Simulation summary

Ni3Ge on InP(110) was studied in r2SCAN meta-GGA, where its specific interface energy γi equals 0.71 J m-2. Within r2SCAN meta-GGA, amorphous ZrO2 covered by crystalline Hf3AlC4 (remark: a learned potential made the glass) is found to have a vacuum work function of the separated metal slab of 4.225 eV and a work of separation with slabs frozen at the interface geometry of 2.370 J m-2. Within HSE06 hybrid DFT, Si→Sn substitution at the NiSi(001)/Si(001) junction interface (1.12×10¹⁴ atoms/cm²) (remark: the contact is strongly strained; an idealized interface; the same calculation in r2SCAN failed its lab check) is found to have an interfacial segregation energy (Si bulk reference) of -0.66 eV, an energy of segregation to the interface from within NiSi of -1.10 eV and a partitioning energy (bulk NiSi minus bulk Si) of 0.44 eV. zinc-blende ZnTe (110) deposited on tetragonal AlInAs2 (112) [zincblende (110)], lattice match 2 was studied in r2SCAN+rVV10 (remark: not checked against measurements), where its valence band offset ΔEv (positive if lower in AlInAs2) equals 0.11 eV and its conduction band offset ΔEc (positive if lower in AlInAs2) equals 0.56 eV. hexagonal Ru (0001) on a hexagonal Si3N4 (10-10) substrate was studied in r2SCAN+rVV10, where its shortest nearest-neighbor distance across the interface equals 2.10 Å and its dipole potential step across the interface equals -0.25 eV. the Cd2SeTe (001)–InBi interface was studied in r2SCAN meta-GGA, where its specific interface energy γi equals 0.18 J m-2. NiW on amorphous HfO2 was studied in r2SCAN with HSE06 band edges (remark: a learned potential made the glass; doubtful), where its Schottky barrier Φp equals 3.767 eV. Within r2SCAN+rVV10 with HSE06 band edges, Pm-3m ScAl3(110) on F-43m ZnSe(110) (remark: this method failed a lab check: a barrier's change between two metals on one substrate) is found to have a Schottky barrier Φn of 0.86 eV and a Schottky barrier Φp of 1.48 eV.